DFT-HSE06 predicts that wurtzite CdO (P6₃mc, #186) has a calculated bandgap energy of 1.05 eV. In the lab, CdO (Fm-3m) shows an optical gap of 2.2 eV.